Simulation summary

Compound; Symmetry; Case; Method; Remark; Result
trigonal NiAl8MoTiTa; P3m1; -; DFT (r2SCAN); -; "density of states within about 0.4 eV of the Fermi level 0.386 states/eV per atom; energy of mixing from Ta2MoAl8Ni and Ti2MoAl8Ni in the P3m1 structure -7.733 meV/atom"
orthorhombic NiMg2S4; Cmmm; -; DFT (LDA); -; formation energy -1.11 eV per atom
Mn4FeNi5; C2/m; (110) surface, 7.7 Å film; hybrid DFT (HSE06); -; net magnetic moment 2.40 μB per atom
tetragonal AuTaHf2; P4/mmm; (110) facet, 7.1 Å film; PET-MAD-S 1.6 (machine-learned potential); -; surface energy 2.04 J/m²
trigonal Au2V4CN; P-3m1; boron substituting for carbon, 1 in 4; r2SCAN+rVV10; -; density of states within about 0.4 eV of the Fermi level 0.652 states/eV per atom
monoclinic TaTi2Zr3N6; C2/m; (010) facet, 9.4 Å film; HISS; -; density of states within about 0.2 eV of the Fermi level 0.249 states/eV per atom
monoclinic V2Mo2S3Se5; Pm; niobium substituting for molybdenum (next to 4 S and 2 Se), 1 in 4; DFT (LDA); -; "density of states within about 0.4 eV of the Fermi level 0.616 states/eV per atom; net spin moment of the cell 0.026 μB; largest spin moment on one atom 0.007 μB"
rhombohedral Sn6CuCo; R-3; (10-10) facet, 7.0 Å film; BEEF-vdW; doubtful: it includes the strain energy of another functional's geometry; surface energy 0.29 J/m²
orthorhombic Pt3Mn2Ti; Cmmm; -; SevenNet-0 (machine-learned potential); "not the ground state; doubtful: it relaxed to a cell whose proportions differ from the given one's by over 8%; without LO-TO splitting"; highest zone-center phonon frequency 224 cm⁻¹
YCuAs2; I4/mmm; (100) surface, 5.8 Å film; DFT (r2SCAN); -; "mean distance to the nearest neighbour 2.579 Å; distance between the film's outermost nuclei 4.845 Å; shortest distance between two atoms 2.341 Å"
hexagonal Co3RuNb2; P6_3/mmc; (10-10) facet, 8.2 Å film; HSE12; -; "density of states within about 0.2 eV of the Fermi level 0.265 states/eV per atom; spin polarisation near the Fermi level 31.35 %; largest spin moment on one atom 2.301 μB"
monoclinic Ca2Sr5; C2/m; hafnium substituting for calcium, 1 in 8; r2SCAN-L; doubtful: it includes the strain energy of another functional's geometry; substitution energy 2.72 eV
Pt5Se7Te3; P1; Br substituting for Te (site 3 of 3), 1 in 6; rev-vdW-DF2; -; density of states within about 0.4 eV of the Fermi level 0.343 states/eV per atom
monoclinic Ga4PdSc; P2_1/m; neutral palladium on the gallium site (6-fold site), 24-atom cell; DFT (r2SCAN); -; "mean outward shift of the defect site's first shell of neighbours -0.121 Å; largest shift of a host atom 0.176 Å"
triclinic In3S4; P-1; neutral sulfur monovacancy (4-fold site), 35-atom cell; hybrid DFT (HSE06); -; density of states within about 0.4 eV of the Fermi level 0.113 states/eV per atom
monoclinic Pd3PtSe8; C2/m; neutral interstitial selenium, 36-atom cell, from the pure elements; OFR2; doubtful: it includes the strain energy of another functional's geometry; formation energy 1.79 eV
monoclinic Au8Pd3; C2/m; (100) facet, 8.6 Å film; DFT (r2SCAN); -; work function 5.19 eV
orthorhombic ZnCu4Sr2Si3; C222; gallium substituting for silicon (4-fold site), 1 in 9; r2SCAN+SOC; -; density of states within about 0.4 eV of the Fermi level 0.384 states/eV per atom
monoclinic TaO2; P2_1/c; (001) facet, 10.1 Å film; DFT (PBEsol); -; electron affinity 3.99 eV
Co4PdNi; Amm2; (110) surface, 4.3 Å film; hybrid DFT (HSE06); -; computed band gap 0.00 eV
monoclinic TaAlCa2O6; P2_1/c; (010) facet, 8.1 Å film; hybrid DFT (HSE06); -; electron affinity 2.13 eV
MgZrSe2; P63/mmc; (11-20) surface, 9.3 Å film; DFT (PBEsol); -; work function 3.54 eV
RbLiBr2; P4/nmm; (100) surface, 10.0 Å film; PBEsol+D3(BJ); -; ionization potential 6.10 eV
NiAs-type NbS; P63/mmc; -; HSE12s; -; "density of states within about 0.2 eV of the Fermi level 0.536 states/eV per atom; mean Fermi velocity 6.973 10⁵ m/s"